Simulation summary

the gas-phase dissociative ionization e⁻ + TaCl4(hfac) → TaCl3(hfac) + Cl⁺ + 2 e⁻, hfac: hexafluoroacetylacetonato
functional: r²SCAN-D4//ωB97X-D3(BJ)
remark: not checked against measurements
thermochemical threshold energy at 0 K: 16.25 eV

the gas-phase dissociative electron attachment e⁻ + Ni(OH)(dmamp) → Ni(OH)⁻ + dmamp, dmamp: 1-dimethylamino-2-methyl-2-propoxo
functional: r²SCAN-D4//ωB97X-D3(BJ)
remark: not checked against measurements; a ground state's spin is unsure
thermochemical threshold energy at 0 K: 3.28 eV

gas-phase dissociative ionization e⁻ + Mn(iPr-amd)2 → Mn(iPr-amd)⁺ + iPr-amd + 2 e⁻, iPr-amd: N,N'-diisopropylacetamidinato
functional: r²SCAN-D4//ωB97X-D3(BJ)
remark: not checked against measurements
thermochemical threshold energy at 0 K: 9.72 eV

gas-phase dissociative ionization e⁻ + BMe3(NHMe2) → BMe2(NHMe2)⁺ + CH3 + 2 e⁻
functional: CCSD(T)//ωB97X-D3(BJ)
remark: not checked against measurements
thermochemical threshold energy at 0 K: 8.37 eV

gas-phase dissociative electron attachment e⁻ + TiF4(NCMe) → TiF3(NCMe)⁻ (rearranged) + F, NCMe: acetonitrile
functional: ωB97M-V//ωB97X-D3(BJ)
remark: not checked against measurements
thermochemical threshold energy at 0 K: 3.42 eV

the gas-phase dissociative electron attachment e⁻ + SiMe2(NHtBu) → SiMe2 + NHtBu⁻
functional: CCSD(T)//ωB97X-D3(BJ)
remark: not checked against measurements
thermochemical threshold energy at 0 K: 2.36 eV

the gas-phase dissociative ionization e⁻ + SbMe2(OiPr) → SbMe(OiPr) + CH3⁺ + 2 e⁻
functional: ωB97M-V//ωB97X-D3(BJ)
remark: not checked against measurements
thermochemical threshold energy at 0 K: 12.25 eV

gas-phase dissociative ionization e⁻ + Ni(vtms)(CO)3 → Ni(vtms)(CO)2⁺ + CO + 2 e⁻, vtms: vinyltrimethylsilane
functional: r²SCAN-D4//ωB97X-D3(BJ)
remark: not checked against measurements; the double hybrid and the other functionals disagree
thermochemical threshold energy at 0 K: 8.89 eV